{"formula": "PrSiP3", "sg": "#33", "case": "(110) face, terminated by Pr over P, Pr, SiP, SiP2, P, Si, 4 P, P and PrP2, from the bulk band edges", "xc": "HSE06", "remark": "4f levels left out", "ionization potential [eV]": 4.58}
{"formula": "SrIrTeO6", "sg": "#149", "case": "(0001) face, terminated by a half layer of Sr over 3 O, from the bulk band edges", "xc": "r2SCAN", "ionization potential [eV]": 2.96}